Task: estimate the r2SCAN+rVV10 result for S2 Zr1 [P-3m1] (1T polytype, in shear on (0001) along [2-1-10], other stresses relaxed) (remark: the indices depend on the axes' setting, which may be turned 180° about c from the usual one).
Answer: Zr-S bond length (most elongated bond of this type) under a shear strain of 8.7% 2.566 Å, Zr-S bond length (most elongated bond of this type) under a shear strain of 9.6% 2.566 Å, Zr-S bond length (most elongated bond of this type) under a shear strain of 10.5% 2.566 Å and Zr-S bond length (most elongated bond of this type) under a shear strain of 14% 2.565 Å